Q: What does LDA give for a neutral vanadium-on-bismuth antisite (site 2 of 2) in Bi4V2O11 (space group P-1) (34-atom cell)?
A: The total spin moment m_s of the cell is 2 Bohr magnetons and the largest on-site spin moment is 1.912 Bohr magnetons.